{"compound": "elementary step CH2NCH2* → CH2NCH* + H* at the Al/Co-terminated (110) surface of CoAl", "method": "harmonic transition-state theory on RPBE//rev-vdW-DF2", "log10 of the forward rate constant in s⁻¹ (200 °C)": 7.7, "log10 of the forward rate constant in s⁻¹ (300 °C)": 8.7, "log10 of the forward rate constant in s⁻¹ (400 °C)": 9.3, "log10 of the backward rate constant in s⁻¹ (300 °C, per site at unit coverages)": 6.2}
{"compound": "otherwise H-covered 4H-SiC(000-1) with bilayer steps", "system": "reaction SiCl3CH3(g) → SiCl2CH3* + Cl* (dissociative adsorption) at two neighbouring atoms of a step's edge (bare Si and bare Si), 2.62 nm² cell", "method": "RPBE//r²SCAN+rVV10", "remark": "r2SCAN+rVV10 missed its lab check on barriers; a barrierless path may exist; a higher saddle may lie on the way; a spin crossing wasn't calculated", "reverse barrier [eV]": 2.25}
{"compound": "In-Zn-O in the amorphous phase (In:Zn at. ratio 1:5)", "system": "O atom (bonded to 1 In and 3 Zn at 1.89 to 2.41 Å), quenched sample no. 2, free of defects", "method": "r²SCAN with semicore states", "remark": "such values missed their lab check; a learned potential made the glass", "quadrupole coupling C_Q of ¹⁷O [MHz]": 3.82}
{"compound": "Ne + Mg system (two neutral atoms in free space)", "system": "energy: CM frame, scattering: classical, potential: repulsive part, state: lowest found", "method": "scalar-relativistic CCSD(T)", "remark": "not checked against measurements", "momentum-transfer cross section (at 100 eV) [Å²]": 2.27, "momentum-transfer cross section (at 300 eV) [Å²]": 1.16, "momentum-transfer cross section (at 1000 eV) [Å²]": 0.465, "momentum-transfer cross section (at 3000 eV) [Å²]": 0.185}